- Cu₂AgPS₄ [Pmn2₁, No. 31], Li-on-P substitution (Li_P), site fraction 1/4: r²SCAN calculated largest energy gap near the Fermi level 1.427 eV, calculated gap between the highest occupied and lowest unoccupied levels 0.000 eV